LiCu(SO$_{4}$)(OH) (space group P2$_{1}$/m) by r²SCAN shifted to the HSE06 gap -> long-wavelength refractive index 1.60, electronic dielectric constant 2.56, real part of the complex refractive index at 589 nm 1.62, long-wavelength Δn 0.081, double refraction for 589 nm light 0.091, Abbe number 51
YP$_{5}$ (space group P2$_{1}$/m) by r²SCAN shifted to the HSE06 gap -> long-wavelength refractive index 3.29, electronic dielectric constant 10.8, real part of the complex refractive index at 589 nm 3.71, long-wavelength Δn 0.154, double refraction for 589 nm light 0.419, E$_{onset}$ (direct absorption, α = 1/μm) 1.38 eV
Ca6N3IBr2 (space group P-3m1) by r²SCAN shifted to the HSE06 gap -> long-wavelength refractive index 2.14, electronic dielectric constant 4.57, real part of the complex refractive index at 589 nm 2.23, long-wavelength Δn 0.037, double refraction for 589 nm light 0.040, Abbe number 16
LiTl$_{3}$Zr$_{3}$S$_{8}$ (space group R-3m) by r²SCAN shifted to the HSE06 gap -> long-wavelength refractive index 2.86, electronic dielectric constant 8.18, real part of the complex refractive index at 589 nm 3.16, long-wavelength Δn 0.015, double refraction for 589 nm light 0.277, E$_{onset}$ (direct absorption, α = 1/μm) 1.66 eV